## KCr(PO4)F (Pna21)
r2SCAN+U results
remark: the magnetic order is undecided
net magnetization: 0.4 μ_B/atom

## zinc-blende InAs (F-43m)
HSE06+D3 results
net magnetization: 0.0 μ_B/atom

## triclinic Na3SiO3(NH2) (P-1)
r²SCAN results
net magnetization: 0.0 μ_B/atom

## orthorhombic FeCoSi (Pnma)
r²SCAN results
net magnetization: 1.1 μ_B/atom

## tetragonal YRh3Sb (I4mm)
r²SCAN results
net magnetization: 0.0 μ_B/atom

## tetragonal NiCdIn4 (I4/mcm)
r²SCAN results
net magnetization: 0.0 μ_B/atom

## Bi2MoO6 (Cmce)
r²SCAN results
net magnetization: 0.0 μ_B/atom

## Zn7Pt(O2)8 (R-3)
r2SCANh results
remark: the magnetic order is undecided
net magnetization: 0.0 μ_B/atom

## tetragonal Ir3Cu (P4/mmm)
r²SCAN results
net magnetization: 0.0 μ_B/atom

## tetragonal MnSn2O6 (P4_2/mnm)
r2SCAN+U+rVV10 results
net magnetization: 0.3 μ_B/atom

## monoclinic CuHg2InSe4 (Cm)
r2SCANh results
net magnetization: 0.0 μ_B/atom

## monoclinic CuGaTeS (Cc)
HSEsol results
net magnetization: 0.0 μ_B/atom

## tetragonal Cd2SnS4 (I-42m)
r²SCAN results
net magnetization: 0.0 μ_B/atom

## tetragonal (NH4)8(TeBr5Cl)(TeBr6)3 (P4mm)
HSE06+D3 results
net magnetization: 0.0 μ_B/atom

## Pb24O23S (Amm2)
HSE06+D3 results
net magnetization: 0.0 μ_B/atom

## orthorhombic BaAu3Ga2 (Cmcm)
r²SCAN results
net magnetization: 0.0 μ_B/atom

## trigonal Pt17BO36 (P-3m1)
optB86b-vdW results
net magnetization: 0.0 μ_B/atom

## LaRhO3 (Pnma)
r²SCAN results
net magnetization: 0.0 μ_B/atom

## orthorhombic Cr2SiO4 (Fddd)
r²SCAN results
net magnetization: 0.0 μ_B/atom

## CaGa5 (P6/mmm)
LDA results
net magnetization: 0.0 μ_B/atom

## KPrMo2O8 (C2/c)
r²SCAN results
remark: 4f moments left out
net magnetization: 0.0 μ_B/atom

## Y6GaSe4S (C2/m)
r2SCAN+rVV10 results
net magnetization: 0.0 μ_B/atom

## tetragonal SrMg6Zn2 (P4/mmm)
r2SCAN+rVV10 results
net magnetization: 0.0 μ_B/atom

## CuHgTe2 (I-42d)
HSE06+D3 results
net magnetization: 0.0 μ_B/atom

## tetragonal UPd2Si2 (I4/mmm)
r²SCAN results
net magnetization: 0.0 μ_B/atom

## Mo2IrB2 (Pnnm)
r²SCAN results
net magnetization: 0.0 μ_B/atom

## tetragonal ThCu2Ga2 (P4/nmm)
r²SCAN results
net magnetization: 0.0 μ_B/atom

## Zr3Ti5N8 (R-3m)
r²SCAN results
net magnetization: 0.0 μ_B/atom

## orthorhombic LiNiVO4 (Imma)
HSE06 results
net magnetization: 0.0 μ_B/atom

## double perovskite NaBa2IO6
r2SCAN+rVV10 results
net magnetization: 0.0 μ_B/atom

## monoclinic LaN2 (C2/c)
r²SCAN results
net magnetization: 0.0 μ_B/atom

## hexagonal AuSb (P6_3/mmc)
r2SCAN+rVV10 results
net magnetization: 0.0 μ_B/atom